Simulation summary

scalar-relativistic r²SCAN run on Si + Se system (two neutral atoms in free space), lowest electronic state found, relative to the separate atoms (remark: not checked against measurements) finished: potential energy of interaction with the atoms 1.1 Å apart = 53.48 eV, potential energy of interaction with the atoms 1.2 Å apart = 34.12 eV, potential energy of interaction with the atoms 1.3 Å apart = 20.42 eV, potential energy of interaction with the atoms 1.4 Å apart = 10.85 eV, potential energy of interaction with the atoms 1.5 Å apart = 4.347 eV, potential energy of interaction with the atoms 1.6 Å apart = 0.055 eV
scalar-relativistic Hartree-Fock run on Kr + Ru system (two neutral atoms in free space), lowest electronic state found, relative to the separate atoms (remark: not checked against measurements) finished: potential energy of interaction with the atoms 1.4 Å apart = 37.50 eV, potential energy of interaction with the atoms 1.5 Å apart = 25.98 eV, potential energy of interaction with the atoms 1.6 Å apart = 18.03 eV, potential energy of interaction with the atoms 1.8 Å apart = 9.090 eV, potential energy of interaction with the atoms 2 Å apart = 4.769 eV, potential energy of interaction with the atoms 2.2 Å apart = 2.464 eV
scalar-relativistic ωB97M-V run on Li + Sc system (two neutral atoms in free space), lowest electronic state found, relative to the separate atoms (remark: not checked against measurements) finished: potential energy of interaction with the atoms 0.3 Å apart = 682.3 eV, potential energy of interaction with the atoms 0.35 Å apart = 473.9 eV, potential energy of interaction with the atoms 0.4 Å apart = 338.6 eV, potential energy of interaction with the atoms 0.45 Å apart = 249.2 eV, potential energy of interaction with the atoms 0.5 Å apart = 188.8 eV, potential energy of interaction with the atoms 0.6 Å apart = 116.2 eV
scalar-relativistic PBE0 run on an isolated pair of neutral Rh and Hf atoms, lowest electronic state found, relative to the separate atoms (remark: not checked against measurements; lacks spin-orbit coupling, which matters here) finished: potential energy of interaction with the atoms 1.8 Å apart = -2.561 eV, potential energy of interaction with the atoms 2 Å apart = -4.411 eV
scalar-relativistic r²SCAN run on Li + Pd system (two neutral atoms in free space), lowest electronic state found, relative to the separate atoms (remark: not checked against measurements) finished: potential energy of interaction with the atoms 0.1 Å apart = 9309.6 eV, potential energy of interaction with the atoms 0.125 Å apart = 6410.2 eV, potential energy of interaction with the atoms 0.15 Å apart = 4643.8 eV, potential energy of interaction with the atoms 0.2 Å apart = 2733.4 eV, potential energy of interaction with the atoms 0.25 Å apart = 1772.1 eV, potential energy of interaction with the atoms 0.3 Å apart = 1193.2 eV
scalar-relativistic MP2 run on Ni + In system (two neutral atoms in free space), lowest electronic state found, relative to the separate atoms (remark: not checked against measurements) finished: potential energy of interaction with the atoms 1.4 Å apart = 22.10 eV, potential energy of interaction with the atoms 2.2 Å apart = -2.385 eV
scalar-relativistic r²SCAN run on Ne + Lu system (two neutral atoms in free space), lowest electronic state found, relative to the separate atoms (remark: not checked against measurements) finished: potential energy of interaction with the atoms 3.25 Å apart = 0.035 eV
scalar-relativistic PBE0 run on Ar + V system (two neutral atoms in free space), lowest electronic state found, relative to the separate atoms (remark: not checked against measurements) finished: potential energy of interaction with the atoms 0.2 Å apart = 7984.2 eV, potential energy of interaction with the atoms 0.25 Å apart = 5094.2 eV, potential energy of interaction with the atoms 0.3 Å apart = 3347.2 eV, potential energy of interaction with the atoms 0.35 Å apart = 2289.1 eV, potential energy of interaction with the atoms 0.4 Å apart = 1615.1 eV, potential energy of interaction with the atoms 0.45 Å apart = 1168.6 eV
scalar-relativistic LDA run on H + Hg system (two neutral atoms in free space), lowest electronic state found, relative to the separate atoms (remark: not checked against measurements) finished: potential energy of interaction with the atoms 0.3 Å apart = 538.3 eV, potential energy of interaction with the atoms 0.35 Å apart = 372.4 eV, potential energy of interaction with the atoms 0.4 Å apart = 264.2 eV, potential energy of interaction with the atoms 0.45 Å apart = 190.8 eV, potential energy of interaction with the atoms 0.5 Å apart = 139.7 eV, potential energy of interaction with the atoms 0.6 Å apart = 77.75 eV
scalar-relativistic Hartree-Fock run on Kr + Ba system (two neutral atoms in free space), lowest electronic state found, relative to the separate atoms (remark: not checked against measurements) finished: potential energy of interaction with the atoms 3.75 Å apart = 0.242 eV, potential energy of interaction with the atoms 4 Å apart = 0.177 eV
scalar-relativistic PBE0 run on Se + Hg system (two neutral atoms in free space), lowest electronic state found, relative to the separate atoms (remark: not checked against measurements) finished: potential energy of interaction with the atoms 0.8 Å apart = 595.6 eV, potential energy of interaction with the atoms 0.9 Å apart = 365.8 eV, potential energy of interaction with the atoms 1 Å apart = 226.1 eV, potential energy of interaction with the atoms 1.1 Å apart = 141.2 eV, potential energy of interaction with the atoms 1.2 Å apart = 89.18 eV, potential energy of interaction with the atoms 1.3 Å apart = 56.79 eV
scalar-relativistic CCSD(T) run on N + Ta system (two neutral atoms in free space), lowest electronic state found, relative to the separate atoms (remark: not checked against measurements; lacks spin-orbit coupling, which matters here) finished: potential energy of interaction with the atoms 1.4 Å apart = -2.909 eV, potential energy of interaction with the atoms 1.5 Å apart = -5.287 eV
scalar-relativistic r²SCAN run on H + Zn system (two neutral atoms in free space), lowest electronic state found, relative to the separate atoms (remark: not checked against measurements) finished: potential energy of interaction with the atoms 0.05 Å apart = 5920.5 eV, potential energy of interaction with the atoms 0.07 Å apart = 3725.2 eV, potential energy of interaction with the atoms 0.1 Å apart = 2193.7 eV, potential energy of interaction with the atoms 0.125 Å apart = 1540.1 eV, potential energy of interaction with the atoms 0.15 Å apart = 1132.5 eV, potential energy of interaction with the atoms 0.2 Å apart = 660.1 eV
scalar-relativistic PBE0 run on Rb + La system (two neutral atoms in free space), lowest electronic state found, relative to the separate atoms (remark: not checked against measurements) finished: potential energy of interaction with the atoms 0.35 Å apart = 8097.3 eV, potential energy of interaction with the atoms 0.4 Å apart = 5532.2 eV, potential energy of interaction with the atoms 0.45 Å apart = 3942.7 eV, potential energy of interaction with the atoms 0.5 Å apart = 2915.3 eV, potential energy of interaction with the atoms 0.6 Å apart = 1690.5 eV, potential energy of interaction with the atoms 0.7 Å apart = 995.2 eV
scalar-relativistic r²SCAN run on He + In system (two neutral atoms in free space), lowest electronic state found, relative to the separate atoms (remark: not checked against measurements) finished: potential energy of interaction with the atoms 0.7 Å apart = 83.57 eV, potential energy of interaction with the atoms 0.8 Å apart = 53.86 eV, potential energy of interaction with the atoms 0.9 Å apart = 34.97 eV, potential energy of interaction with the atoms 1 Å apart = 22.81 eV, potential energy of interaction with the atoms 1.1 Å apart = 15.00 eV, potential energy of interaction with the atoms 1.2 Å apart = 9.985 eV
scalar-relativistic PBE0 run on V + Re system (two neutral atoms in free space), lowest electronic state found, relative to the separate atoms (remark: not checked against measurements; lacks spin-orbit coupling, which matters here) finished: potential energy of interaction with the atoms 1 Å apart = 122.7 eV, potential energy of interaction with the atoms 1.1 Å apart = 70.47 eV, potential energy of interaction with the atoms 1.2 Å apart = 39.15 eV, potential energy of interaction with the atoms 1.3 Å apart = 20.37 eV, potential energy of interaction with the atoms 1.4 Å apart = 9.394 eV, potential energy of interaction with the atoms 1.5 Å apart = 3.264 eV